Simulation summary

formula & case & functional & partial charge on Zn from IAO population analysis [e] & intrinsic atomic orbital charge on the diethylenetriamine ligand [e] & mean IAO fragment charge per aquo ligand [e] & IAO charge on the most positive H [e] \\
\hline
aqueous [Zn(C4H13N3)(H2O)3]²⁺ & octahedral, singlet, ligand bound by 3 amine N; ligand, in any protonation state: diethylenetriamine & ωB97M-V/SMD//B3LYP-D4 with no outer waters & 1.52 & 0.31 & 0.06 & 0.432 \\